First-principles data

formula	symmetry	functional	result
Ca2MnO4	Cmce	r²SCAN+U	EFG Vzz (Ca) -3.19 ×10²¹ V/m²; EFG asymmetry parameter η at the Ca site 0.98; Ca quadrupolar coupling constant CQ (absolute value) 3.14 MHz; maximum calcium nuclear quadrupole resonance (NQR) frequency 0.604 MHz; EFG Vzz (Mn) -0.25 ×10²¹ V/m²; EFG asymmetry parameter η at the Mn site 0.09
La2GeSi3	Pmm2	r²SCAN	EFG Vzz (Ge) -10.4 ×10²¹ V/m²; EFG asymmetry parameter η at the Ge site 0.47; Ge quadrupolar coupling constant CQ (absolute value) 49.3 MHz; maximum germanium nuclear quadrupole resonance (NQR) frequency 8.07 MHz
La1 O1 Sn1	P4/nmm	r²SCAN	EFG Vzz (La) 1.32 ×10²¹ V/m²; EFG asymmetry parameter η at the La site 0.00; La quadrupolar coupling constant CQ (absolute value) 6.56 MHz; maximum lanthanum nuclear quadrupole resonance (NQR) frequency 1.40 MHz; EFG Vzz (Sn) -23.7 ×10²¹ V/m²; EFG asymmetry parameter η at the Sn site 0.00
NaV2Cl6	C2/m	r²SCAN+U	EFG Vzz (Na) -0.23 ×10²¹ V/m²; EFG asymmetry parameter η at the Na site 0.04; Na quadrupolar coupling constant CQ (absolute value) 0.567 MHz; maximum sodium nuclear quadrupole resonance (NQR) frequency 0.284 MHz; EFG Vzz (V) -3.43 ×10²¹ V/m²; EFG asymmetry parameter η at the V site 0.90
Cd1 Fr2 H4	Pnma	r²SCAN	EFG Vzz (Cd) 1.73 ×10²¹ V/m²; EFG asymmetry parameter η at the Cd site 0.50
Y2AuSb4	P-4m2	r²SCAN+rVV10	EFG Vzz (Y) 0.55 ×10²¹ V/m²; EFG asymmetry parameter η at the Y site 0.63
Ba1 Pt1 Si2 Sn1	I4mm	r²SCAN	EFG Vzz (Si) 4.38 ×10²¹ V/m²; EFG asymmetry parameter η at the Si site 0.01
RbPbLaCl6	P-31c	r²SCAN+rVV10	EFG Vzz (Rb) 1.31 ×10²¹ V/m²; EFG asymmetry parameter η at the Rb site 0.00; Rb quadrupolar coupling constant CQ (absolute value) 4.23 MHz; maximum rubidium nuclear quadrupole resonance (NQR) frequency 2.12 MHz; EFG Vzz (Pb) 3.96 ×10²¹ V/m²; EFG asymmetry parameter η at the Pb site 0.00
Al1 Ge1 Ru2	P4/mmm	r²SCAN	EFG Vzz (Ru) -1.07 ×10²¹ V/m²; EFG asymmetry parameter η at the Ru site 0.00; Ru quadrupolar coupling constant CQ (absolute value) 11.8 MHz; maximum ruthenium nuclear quadrupole resonance (NQR) frequency 3.55 MHz; EFG Vzz (Al) 0.65 ×10²¹ V/m²; EFG asymmetry parameter η at the Al site 0.00
F6 Mo1 Rb2	P-3m1	r²SCAN+U	EFG Vzz (Rb) -0.178 ×10²¹ V/m²; EFG asymmetry parameter η at the Rb site 0.00; Rb quadrupolar coupling constant CQ (absolute value) 0.573 MHz; maximum rubidium nuclear quadrupole resonance (NQR) frequency 0.287 MHz; EFG Vzz (Mo) 20.0 ×10²¹ V/m²; EFG asymmetry parameter η at the Mo site 0.00
P2 Sc1 Y2	P4/mbm	r²SCAN	EFG Vzz (Y) -2.50 ×10²¹ V/m²; EFG asymmetry parameter η at the Y site 0.71; EFG Vzz (Sc) -1.99 ×10²¹ V/m²; EFG asymmetry parameter η at the Sc site 0.00; Sc quadrupolar coupling constant CQ (absolute value) 10.6 MHz; maximum scandium nuclear quadrupole resonance (NQR) frequency 2.26 MHz
Cu2 Mn1 S1 Sn1 Te3	Cm	r²SCAN+rVV10	EFG Vzz (Cu) -1.76 ×10²¹ V/m²; EFG asymmetry parameter η at the Cu site 0.18; Cu quadrupolar coupling constant CQ (absolute value) 9.39 MHz; maximum copper nuclear quadrupole resonance (NQR) frequency 4.72 MHz; EFG Vzz (Mn) -2.92 ×10²¹ V/m²; EFG asymmetry parameter η at the Mn site 0.06
TiPt3	P63/mmc	r²SCAN	EFG Vzz (Ti) -1.67 ×10²¹ V/m²; EFG asymmetry parameter η at the Ti site 0.00; Ti quadrupolar coupling constant CQ (absolute value) 9.95 MHz; maximum titanium nuclear quadrupole resonance (NQR) frequency 2.13 MHz
Ba2Mn2PO3F7	P21/c	r²SCAN+U	EFG Vzz (P) 7.86 ×10²¹ V/m²; EFG asymmetry parameter η at the P site 0.24
Al1 Gd3 S7 V1	P63	r²SCAN	EFG Vzz (Gd) -12.1 ×10²¹ V/m²; EFG asymmetry parameter η at the Gd site 0.28; Gd quadrupolar coupling constant CQ (absolute value) 373 MHz; maximum gadolinium nuclear quadrupole resonance (NQR) frequency 189 MHz; EFG Vzz (Al) -0.19 ×10²¹ V/m²; EFG asymmetry parameter η at the Al site 0.08
Br8 In1 Na6	Fm-3m	r²SCAN+rVV10	EFG Vzz (Na) -0.019 ×10²¹ V/m²; EFG asymmetry parameter η at the Na site 0.87; Na quadrupolar coupling constant CQ (absolute value) 0.048 MHz; maximum sodium nuclear quadrupole resonance (NQR) frequency 0.027 MHz; EFG Vzz (In) 0.034 ×10²¹ V/m²; EFG asymmetry parameter η at the In site 0.00
ordered Ba0.5Sr0.5Al2O4	Imm2	r²SCAN	EFG Vzz (Ba) -11.1 ×10²¹ V/m²; EFG asymmetry parameter η at the Ba site 0.36; Ba quadrupolar coupling constant CQ (absolute value) 63.6 MHz; maximum barium nuclear quadrupole resonance (NQR) frequency 32.5 MHz; EFG Vzz (Sr) 4.64 ×10²¹ V/m²; EFG asymmetry parameter η at the Sr site 0.88
Ag1 La3 Se7 Sn1	P63	r²SCAN+rVV10	EFG Vzz (Sn) -2.91 ×10²¹ V/m²; EFG asymmetry parameter η at the Sn site 0.00
Ba1 N1 Nb1 O2	P4/mmm	r²SCAN	EFG Vzz (Ba) 7.50 ×10²¹ V/m²; EFG asymmetry parameter η at the Ba site 0.00; Ba quadrupolar coupling constant CQ (absolute value) 42.8 MHz; maximum barium nuclear quadrupole resonance (NQR) frequency 21.4 MHz; EFG Vzz (Nb) -19.2 ×10²¹ V/m²; EFG asymmetry parameter η at the Nb site 0.00
Fe4 Si4 Zr3	Immm	r²SCAN	EFG Vzz (Fe) -4.55 ×10²¹ V/m²; EFG asymmetry parameter η at the Fe site 0.13
Cu1 S2 Sc1 Se1 Sr1	Cmcm	r²SCAN	EFG Vzz (Se) -4.36 ×10²¹ V/m²; EFG asymmetry parameter η at the Se site 0.15; EFG Vzz (S) 3.08 ×10²¹ V/m²; EFG asymmetry parameter η at the S site 0.50; S quadrupolar coupling constant CQ (absolute value) 5.18 MHz; maximum sulfur nuclear quadrupole resonance (NQR) frequency 2.69 MHz
Au1 Cu14 Sn1	Amm2	r²SCAN	EFG Vzz (Sn) -4.72 ×10²¹ V/m²; EFG asymmetry parameter η at the Sn site 0.89
WMnIr6	P4/mmm	r²SCAN	EFG Vzz (W) -2.38 ×10²¹ V/m²; EFG asymmetry parameter η at the W site 0.00; EFG Vzz (Mn) -1.12 ×10²¹ V/m²; EFG asymmetry parameter η at the Mn site 0.00; Mn quadrupolar coupling constant CQ (absolute value) 8.96 MHz; maximum manganese nuclear quadrupole resonance (NQR) frequency 2.69 MHz
Hf1 In6 Y1	P4/mmm	r²SCAN	EFG Vzz (Y) 1.90 ×10²¹ V/m²; EFG asymmetry parameter η at the Y site 0.00; EFG Vzz (Hf) -5.93 ×10²¹ V/m²; EFG asymmetry parameter η at the Hf site 0.00; Hf quadrupolar coupling constant CQ (absolute value) 483 MHz; maximum hafnium nuclear quadrupole resonance (NQR) frequency 103 MHz